We ran r2SCAN on CoCrFe4 [P4/mmm, #123] and found that its 3d orbital population per Cr atom (occupied states) is 5.2, its E_F-referenced center of mass of the occupied Cr 3d partial DOS is -2.28 eV, its 3d orbital population per Fe atom (occupied states) is 6.7, its E_F-referenced center of mass of the occupied Fe 3d partial DOS is -2.98 eV, its 3d orbital population per Co atom (occupied states) is 7.8 and its E_F-referenced center of mass of the occupied Co 3d partial DOS is -2.82 eV.

We ran r2SCAN+rVV10 on C7H6ClN5Zn [P21/c, #14] and found that its 1s orbital population per H atom (occupied states) is 0.7, its occupied H 1s band center relative to the valence band maximum is -4.98 eV, its 3p orbital population per Cl atom (occupied states) is 5.7 and its occupied Cl 3p band center relative to the valence band maximum is -0.59 eV.